PBE run on FeO(OH) (space group I4/m) finished: magnetic moment = 0.0 μ_B/atom
r2SCAN+U run on VO2 (space group Cm, No. 8) finished: maximum on-site magnetic moment = 0.97 μ_B, saturation magnetic polarisation J_s = 0.40 T, energy of the lowest non-ferromagnetic order relative to the ferromagnetic state = 32 meV per magnetic atom
r2SCAN run on Mn3In2TeO12 (space group C2) finished: bulk elastic modulus = 185 GPa
PBE run on UMn2P2 (space group I4/mmm, No. 139) finished: maximum on-site magnetic moment = 1.16 μ_B, saturation magnetic polarisation J_s = 0.00 T, magnitude of the spin polarisation of the Fermi-level density of states = 0.0 %
r2SCAN run on CaMnPb (space group P-62m, No. 189) finished: volume = 26 Å³/atom
r2SCAN+U+rVV10 run on β-TiCl3 finished: energy by which the lowest altermagnetic ordering is favored over its best non-AM competitor = -0.1 meV per magnetic atom, average altermagnetic spin splitting = 0.005 eV, maximal altermagnetic spin-splitting energy = 0.02 eV
HSE06 run on SbTeI (space group Pnma, No. 62) finished: computed band gap = 1.6 eV [measured: SbTeI (phase not stated): optical gap = 1.28 eV (in the basal plane, light polarised E perpendicular to c)]
PBE run on Cr2PdPt (space group P4/mmm, No. 123) finished: maximum on-site magnetic moment = 2.67 μ_B, saturation magnetic polarisation J_s = 0.00 T, magnitude of the spin polarisation of the Fermi-level density of states = 0.0 %, energy of the lowest non-ferromagnetic order relative to the ferromagnetic state = -413 meV per magnetic atom
PBE run on CaRu2Ge2 (space group I4/mmm) finished: E_f = -0.5 eV atom⁻¹
PBE run on Tm5Re2O12 (space group C2/m, No. 12) (remark: 4f moments left out) finished: magnetic moment = 0.0 μ_B/atom
PBE run on TbMg5 (space group P6/mmm, No. 191), non-spin-polarized finished: shear modulus = 19 GPa, E = 50 GPa
r2SCAN run on CdCoS2 (space group P3m1, No. 156) finished: volume = 22 Å³/atom
PBE run on LaIrGe3 (space group I4mm, No. 107) finished: magnetic moment = 0.0 μ_B/atom
PBEsol+DMFT at 600 K with a fixed double counting, paramagnetic run on Co3CdN (space group Pm-3m, No. 221), double counting: fixed, kelvin: 600 finished: charge gap of the paramagnetic DMFT solution = 0.0 eV, DFT+DMFT mass enhancement factor = 2.6, Sommerfeld coefficient γ per formula unit from DMFT = 58.4 mJ/(mol K²), largest dynamically screened local magnetic moment along a single axis in the paramagnetic phase (DMFT) = 0.7 μ_B, max. local √⟨m_z²⟩ (DMFT) = 1.54 μ_B
r2SCAN+rVV10 run on LaY3P4 (space group C2/m, No. 12) finished: ρ = 4.59 g/cm³, energy above the convex hull of competing phases = 18 meV/atom, cohesive energy E_c = 5.78 eV atom⁻¹, D(E_F) = 0.07 per eV per atom
r2SCAN run on La2SbAs (space group I4_1/amd, No. 141) finished: magnetic moment = 0.0 μ_B/atom
r2SCAN run on Nb2N (space group P-3m1, No. 164) finished: volume = 14 Å³/atom
r2SCAN+U+rVV10 run on FePdCl6 (space group C2, No. 5) finished: ρ = 3.35 g/cm³, energy above the convex hull of competing phases = 15 meV/atom
r2SCAN run on BaAg2Si2 (space group I4/mmm, No. 139), non-spin-polarized finished: shear modulus = 40 GPa, E = 102 GPa
r2SCAN run on SrAlSbTe4 (space group Pmma, No. 51) finished: magnetic moment = 0.0 μ_B/atom
r2SCAN+rVV10 run on LiCaCo(OH)6 (space group P1) finished: volume = 8 Å³/atom
r2SCAN+rVV10 run on LiYCdTe3 (space group R3m, No. 160) finished: ρ = 5.35 g/cm³, cohesive energy E_c = 3.63 eV atom⁻¹
r2SCAN+U run on PbBeMnO4 (space group Pnma, No. 62) finished: E_f = -2.0 eV atom⁻¹
HSE06 run on Be2As2O7 (space group Pm) finished: B (HSE06) = 135 GPa, HSE06 shear modulus G = 67 GPa, Young's modulus E from the HSE06 hybrid functional = 172 GPa